DFT results

We ran DFT (PBE) on substitutional Bi on the Si site (Bi_Si) in B20 NiSi (25% Bi doping) and found that its average DOS within approximately ±0.4 eV of the Fermi level is 0.460 states/eV per atom. When a neutral Cu-site vacancy (V_Cu) in orthorhombic CuAl5 (Cmmm, #65) (36-atom supercell, Al-rich conditions) is calculated with rev-vdW-DF2 (remark: doubtful: it includes the strain energy of another functional's geometry), the ΔE_f is 0.56 eV. We ran DFT-LDA on a (11-20)-oriented trigonal GaBN2 surface (P3m1, #156) (5.7 Å thick film) (remark: doubtful: it includes the strain energy of another functional's geometry) and found that its surface formation energy is 0.40 J/m2. We ran PW91 on YMn6Sn2Si2Ge2 (P6/mmm) and found that its net magnetic moment μ is 0.90 μB/atom.